Simulation summary

1. bare, unpassivated (0001) surface of the α polymorph of Al2O3, surface Al atom (bonded to 5 O; 0.7 Å below the adsorbate-free surface's top heavy atom) beside reacted GaMe3 (split into CH3Ga (on O) and 2 × CH3 (on Al)), coverage 0.73 per nm²: PBEsol ΔSCF on r²SCAN+rVV10 geometries (remark: its lab check passed, but had no case like this; its calibration, in a metal, may not carry over; other products may be lower) Al 2p3/2 BE (vs. E_vac of the adsorbate-free surface, one-point calibration to experiment) 78.43 eV